First-principles data

DD-PBE0 on HSE06 geometries gives Rh replacing In in bixbyite In2O3 (No. 206) (charge +1, spin 1/2, on the In site with 6 O at a mean 2.18 Å, about Ci symmetry, nucleus: In with 6 O at 2.11 to 2.29 Å, 3.34 Å from the atom with the most spin, mean of 2 alike) (remark: the sign means little, as η is near 1) a ¹¹⁵In nuclear quadrupole coupling constant of -153 MHz.